Simulation summary

compound & space group & system & functional & result \\
\hline
orthorhombic Sr$_2$GeSe$_2$S$_2$ & Ama2, orthorhombic & at a temperature of 300 K & r2SCAN+rVV10 & intragranular κ$_{lat}$ along the a axis (grain size 100 nm) 0.86 W/m-K; b-axis κ$_{ph}$ within one 100 nm crystallite 0.83 W/m-K; κ$_L$ along c in a single 100 nm grain 0.88 W/m-K \\
orthorhombic Zr$_3$TaC$_4$ & Cmmm, orthorhombic & - & r2SCAN meta-GGA & vibrational Helmholtz energy A$_{vib}$ at 50 K 70 meV atom⁻¹; vibrational Helmholtz energy A$_{vib}$ at 100 K 69 meV atom⁻¹; vibrational Helmholtz energy A$_{vib}$ at 200 K 61 meV atom⁻¹; vibrational Helmholtz energy A$_{vib}$ at 298 K 46 meV atom⁻¹; vibrational Helmholtz energy A$_{vib}$ at 600 K -35 meV atom⁻¹; vibrational Helmholtz energy A$_{vib}$ at 1000 K -197 meV atom⁻¹ \\